DFT results

1. rutile RuO₂: PBEsol+DMFT largest lasting magnetic moment of any d shell in the paramagnetic regime 0.680 μ_B, highest instantaneous on-site magnetic moment of the d electrons 1.671 μ_B
2. AlPSiS, sheet: WC (remark: doubtful) ionization potential 6.02 eV